Simulation summary

Compound & Symmetry & Method & DOS near E$_F$ (about ±0.4 eV) [states/eV per atom] & max. Γ phonon freq. (computed cell) [1/cm] \\
\hline
InScTe & P4/nmm & DFT (r2SCAN) & 0.670 & 252.7 \\